crystal, space group, system, method, remark, result
ZB InP, -, "Ca_{i} diffusion, path: the lowest for long-range travel, charge +2", PBEsol, a rival form or path lies close; the same calculation in r2SCAN missed its lab check, "migration volume ΔVm = ∂Em/∂P 3.0 Å^3; ∂Em/∂ε_biax in the (001) plane, tensile strain positive -11 meV/%; lower limit over orientations of the slope of hopping barrier versus tensile strain, uniaxial loading along [110] -40 meV/%; max. dE_m/dε over orientations (uniaxial stress ∥ [110], tensile ε > 0) 29 meV/%"
Au, Fm-3m, "Re migration by the vacancy mechanism, path: the lowest for long-range travel, on Au's site, paired with a vacancy of Au", RPBE, the same calculation in PBEsol missed its lab check, "migration volume ΔVm = ∂Em/∂P 5.8 Å^3; biaxial strain sensitivity of the activation energy for migration, (111) plane, tension positive, signed minimum over orientations -36 meV/%; highest slope of migration energy vs. tensile biaxial strain in the (111) plane among hop orientations -15 meV/%; lower limit over orientations of the slope of hopping barrier versus tensile strain, uniaxial loading along [100] -63 meV/%; max. dE_m/dε over orientations (uniaxial stress ∥ [100], tensile ε > 0) 27 meV/%"
α-Ti, -, "diffusion of titanium-site niobium via titanium vacancies, path: the lowest for long-range travel within one plane", r2SCAN, a rival form or path lies close; the same calculation in PBEsol missed its lab check, "migration volume ΔVm = ∂Em/∂P -0.8 Å^3; ∂Em/∂ε_biax in the (001) plane, tensile strain positive -5 meV/%; lower limit over orientations of the slope of hopping barrier versus tensile strain, uniaxial loading along [100] -69 meV/%; max. dE_m/dε over orientations (uniaxial stress ∥ [100], tensile ε > 0) 96 meV/%"
rhombohedral LaAlO3, R-3c, "As migration by the interstitial mechanism, path: the lowest for long-range travel, charge -1", HSE06, "rough, as the host's stress is far from linear; depends on the cell's size; a rival form or path lies close; not checked against measurements", "migration volume ΔVm = ∂Em/∂P 7.9 Å^3; ∂Em/∂ε_biax in the (001) plane, tensile strain positive -102 meV/%; lower limit over orientations of the slope of hopping barrier versus tensile strain, uniaxial loading along [100] -150 meV/%; max. dE_m/dε over orientations (uniaxial stress ∥ [100], tensile ε > 0) 42 meV/%"
alpha-quartz GeO2, "P3_121, #152", "S_{i} diffusion, path: the lowest for long-range travel, charge +2", r2SCAN, a rival form or path lies close; not checked against measurements, "migration volume ΔVm = ∂Em/∂P -6.1 Å^3; ∂Em/∂ε_biax in the (001) plane, tensile strain positive -3 meV/%; lower limit over orientations of the slope of hopping barrier versus tensile strain, uniaxial loading along [100] -29 meV/%; max. dE_m/dε over orientations (uniaxial stress ∥ [100], tensile ε > 0) 20 meV/%"
cubic Y2O3, -, "diffusion of yttrium-site zirconium via yttrium vacancies, path: the lowest for long-range travel, charge -2", HSE06, a rival form or path lies close; not checked against measurements, "migration volume ΔVm = ∂Em/∂P 6.6 Å^3; biaxial strain sensitivity of the activation energy for migration, (001) plane, tension positive, signed minimum over orientations -260 meV/%; highest slope of migration energy vs. tensile biaxial strain in the (001) plane among hop orientations 65 meV/%; lower limit over orientations of the slope of hopping barrier versus tensile strain, uniaxial loading along [110] -151 meV/%; max. dE_m/dε over orientations (uniaxial stress ∥ [110], tensile ε > 0) 50 meV/%"
fluorite CaF2, -, "diffusion of calcium-site nickel via calcium vacancies, path: the lowest for long-range travel, charge -2", PBEsol, a rival form or path lies close; not checked against measurements, migration volume ΔVm = ∂Em/∂P 11.5 Å^3
zinc-blende ZnS, F-43m, "B migration by the interstitial mechanism, path: the lowest for long-range travel, charge -1", r2SCAN, a rival form or path lies close; not checked against measurements, "migration volume ΔVm = ∂Em/∂P -1.3 Å^3; biaxial strain sensitivity of the activation energy for migration, (001) plane, tension positive, signed minimum over orientations -83 meV/%; highest slope of migration energy vs. tensile biaxial strain in the (001) plane among hop orientations 117 meV/%; lower limit over orientations of the slope of hopping barrier versus tensile strain, uniaxial loading along [110] -81 meV/%; max. dE_m/dε over orientations (uniaxial stress ∥ [110], tensile ε > 0) 80 meV/%"